Simulation summary

DFT (r2SCAN) run on O vacancy near the interface of nitrided SiO2 on Si(001), 5.0 Å into the amorphous SiO2 from interface 1, total charge 0, reaction: Si-Si + H2 → Si-H + H-Si (remark: one path at one site in one model; not checked against measurements) finished: ETS − EIS = 2.36 eV, reverse energy barrier = 2.20 eV, total-energy change from initial to final state = 0.15 eV
DD-r2SCAN + one-dimensional multiphonon theory with HSE06 coupling run on m-HfO2, osmium-on-hafnium substitution, total magnetic moment 2 μB for q = +2 and 3 μB for q = +1 (remark: a lower electronic state was found; the carrier changes its orbital on the way; the host also self-traps holes; from an extrapolated curve; other routes probably dominate; such values missed their lab check badly, and real capture can be far faster) finished: direct multiphonon-emission cross section for valence-band hole capture at 300 K, q = +1 = 1.8e-18 cm²
PBEsol ΔSCF on r2SCAN+rVV10 geometries run on bare Al(111), surface Al atom (bonded to 9 Al, and to Si of the adsorbate; 0.2 Å above the adsorbate-free surface's top heavy atom) beside intact adsorbed SiH2Cl2, coverage 0.91 per nm² (remark: its lab check passed, but had no case like this; partly dissociated, with a bond stretched by over 18%; at best metastable, as a reacted form is lower) finished: BE(Al 2p3/2) relative to the Fermi edge with single-line experimental calibration = 72.64 eV, ΔBE(Al 2p3/2) vs. the substrate peak = -0.01 eV
ωB97X-D3(BJ) run on gaseous MnH(CO)2, name: dicarbonylhydridomanganese (remark: a ground state's spin is unsure) finished: stockholder (Hirshfeld) charge on Mn = 0.19 e, stockholder (Hirshfeld) charge on H = -0.20 e, sum of the C and O Hirshfeld charges in each carbonyl ligand = 0.01 e, Hirshfeld ρs(Mn) = 4.12, Hirshfeld ρs(H) = 0.02, Hirshfeld spin population on each CO ligand = -0.07
B2GP-PLYP-D3(BJ)//ωB97X-D3(BJ) run on the gas-phase dissociative ionization e⁻ + C2H3 → CH2C⁺ + H + 2 e⁻, parent molecule: vinyl radical (remark: not checked against measurements) finished: thermochemical threshold Eth(0 K) = 14.62 eV
r2SCAN+rVV10 run on Lu-doped wurtzite Al0.75Sc0.25N with Lu on 12.5% of cation sites, zero stress, one Al30Sc12Lu6N48 special quasirandom structure (SQS) finished: CN_eff(N) = 3.7, mean bond length at N sites = 1.959 Å
DFT (PBEsol) run on Mg-doped wurtzite BeO with Mg on 8.33% of cation sites, zero stress, one Be44Mg4O48 special quasirandom structure (SQS) (remark: not checked against measurements) finished: ε⊥(0) relative to c at fixed strain = 7.17, static dielectric tensor component ε33 at fixed strain = 8.21, basal-plane high-frequency permittivity ε∞,11, 3 ∥ c = 3.12, high-frequency dielectric constant parallel to the c axis = 3.18
PBE0-D3(BJ) run on gaseous OCHNCO finished: shortest carbon-oxygen distance = 1.150 Å, longest C-O bond length = 1.19 Å, shortest carbon-nitrogen distance = 1.220 Å, longest C-N bond length = 1.40 Å, C-H interatomic distance = 1.10 Å
RPBE//rev-vdW-DF2 run on dissociation of adsorbed Al(N(CH3)2)(CH3) into adsorbed Al(CH3) and adsorbed N(CH3)2 on Al/Sc-terminated Al3Sc(111) (remark: the saddle has no imaginary mode on a rigid slab) finished: reaction barrier measured from the adsorbed reactant = 0.58 eV
unimolecular rate theory on PBE0-D3(BJ) run on gaseous AlH2F, 10 Pa diluted in 100 Pa N2 (remark: the same calculation in ωB97M-V missed its lab check on main-group rates) finished: log10 of the total rate of unimolecular breakdown in one step, in s⁻¹, at 100 °C = -32.4, log10 of the total rate of unimolecular breakdown in one step, in s⁻¹, at 200 °C = -23.1, log10 of the total rate of unimolecular breakdown in one step, in s⁻¹, at 300 °C = -17.0, log10 of the total rate of unimolecular breakdown in one step, in s⁻¹, at 400 °C = -12.8
PBE0-D3(BJ)//ωB97X-D3(BJ) run on dissociation of SiBr2I2 into SiBrI2 and Br in the gas phase (remark: not checked against measurements) finished: dissociation energy at 0 K = 3.56 eV
transition-state theory on r2SCAN+rVV10 run on porous organosilicate glass (SiCOH) with two methyl groups to three Si (modelled as Si27C18O45H54), one CO2 molecule (remark: not checked against measurements; the glass is a bond-switching model; may hold only below about 10^5 Pa; uncertain by an order of magnitude or more; a real film may be far more permeable; in some cells the gas only turns or shifts at the saddle, or the top is approximate, as no saddle converged, or a lower path may be missing, or one of the path's saddles is unconfirmed, so the barrier may be too low) finished: log10 permeability in mol/(m s Pa) at 25 °C (dilute-gas limit, median of 5 cells) = -11.2
DFT (r2SCAN) run on α-quartz GeO2 in P3_121, trigonal, oxygen vacancy, charge state +2 finished: q_Bader(O) for one atom 3.1 Å from the defect center (higher of 2 distinct values at this distance) = -1.21 e, Bader charge on a single O atom at 3.2 Å from the defect centre = -1.26 e, Bader charge on a single O atom at 3.5 Å from the defect centre = -1.25 e, Bader charge on a single O atom at 3.7 Å from the defect centre = -1.25 e, Bader charge on a single Ge atom at 3.9 Å from the defect centre = 2.47 e, Bader charge on a single Ge atom at 4.3 Å from the defect centre = 2.52 e
r2SCAN+rVV10 run on Ta5 cluster on Cu(111), lowest-lying isomer found, unreacted with the support (remark: this method missed its lab check; rests on an intact structure that is metastable against reacting with the surface) finished: binding energy relative to separate adsorbed clusters of 3 and 2 atoms (positive if bound) = 3.34 eV
scalar-relativistic r2SCAN run on pair of neutral H and Xe atoms in vacuum, minimum-energy electronic state among those found finished: HOMO level at 1.2 Å separation = -1.95 eV, HOMO level at 1.3 Å separation = -2.16 eV, HOMO level at 1.4 Å separation = -2.46 eV, HOMO level at 1.5 Å separation = -2.85 eV, HOMO level at 1.6 Å separation = -3.29 eV, HOMO level at 1.8 Å separation = -4.22 eV
PBEsol on HSE06 geometries run on 4H-SiC, carbon vacancy, 4H polytype, charge -1, spin 1/2, on the quasi-cubic site of C, about Cs symmetry, nucleus: C with 4 Si at 1.88 to 1.89 Å, 4.79 Å from the atom with the most spin, mean of 2 alike finished: A_iso(¹³C) = 7.21 MHz, dipolar part of the ¹³C hyperfine interaction, (A∥ − A_iso)/2 = 1.24 MHz, integrated spin magnetization in the atom's Voronoi volume = 0.013 electrons